First-principles data

crystal; system; functional; remark; ΔE_vac (adsorbate-covered minus adsorbate-free surface) [eV]
aminated monoclinic HfO2(001), with 3.8 bridging NH2 and 3.8 bridging OH per nm²; reacted F2 (split into F (on N) and F (on Hf)), coverage 0.95 per nm²; r2SCAN on r2SCAN+rVV10 geometries; "the surface is metastable, as it has a lower form; other products may be lower"; -0.08
(101) face of alpha-cristobalite SiO₂ with 2.4 O-bound trimethylsilyl groups and 2.4 OH groups per square nanometre; reacted SiH2 (turned into CH5Si (with CH3 from the slab, on Si)), coverage 0.61 × 10¹⁴ cm⁻²; r2SCAN on r2SCAN+rVV10 geometries; "one of several forms of this termination; other products may be lower"; 0.06